Calculated properties

NaCuS (P63/mmc), neutral Na-on-Cu antisite, 24-atom cell | HSE06 | calculated largest energy gap near the Fermi level: 1.582 eV | calculated gap between the highest occupied and lowest unoccupied levels: 1.582 eV